Simulation summary

| Compound | Symmetry | Case | Theory | Remark | Result |
|---|---|---|---|---|---|
| MnSe | I-4m2 | substitutional Fe on the Mn site (FeMn), 1 out of 16 | r2SCAN | - | net spin magnetic moment per cell 1 μ_B; largest on-site spin moment 4.384 μ_B |
| Sc3S4 | Cmmm | substitutional Hf on the Sc site (HfSc) (site 2 of 2), 1 out of 12 | r2SCAN | - | substitution energy E_sub 1.31 eV |
| Sr2Ir3CuGe4 | C222 | substitutional Si on the Ge site (SiGe) (site 1 of 3), 1 out of 12 | r2SCAN | - | average DOS within approximately ±0.4 eV of the Fermi level 0.542 states/eV per atom |
| Au2AgZn | P4/mmm | (110) surface plane, 10.4 Å thick layer | HSE12s | doubtful | average DOS within approximately ±0.2 eV of the Fermi level 0.188 states/eV per atom |
| Hf2CrN3 | I4/mmm | (001) surface plane, 13.1 Å thick layer | r2SCAN | - | average DOS within approximately ±0.2 eV of the Fermi level 0.271 states/eV per atom; spin polarization ratio near the Fermi energy 5.87 %; largest on-site spin moment 2.826 μ_B |
| Ti3Nb3Ta2C6 | Pm | - | PBEsol | - | ΔE_f -0.72 eV/atom |
| Au2AgZn4 | C2/m | - | WC | - | theoretical band gap 0.00 eV |
| MgIn2Po4 | I-4 | - | AK13 | - | theoretical largest E_g near the Fermi energy 1.337 eV; theoretical E_gap (HOMO-LUMO) 1.337 eV |
| Ag4Al5 | I4/mmm | (100) surface plane, 12.8 Å thick layer | LDA | doubtful: it includes the strain energy of another functional's geometry | surface formation energy 1.06 J/m² |
| FrAsH | C2/m | (010) surface plane, 8.6 Å thick layer | r2SCAN | - | conduction band minimum below the vacuum level 2.39 eV |
| Sn2HfSiO6 | R3 | - | HSEsol | - | theoretical direct band gap 4.088 eV |
| K2AuAgO4 | Amm2 | (010) surface plane, 8.6 Å thick layer | r²SCAN+D3(BJ)-ATM | doubtful: it includes the strain energy of another functional's geometry | surface formation energy 0.31 J/m² |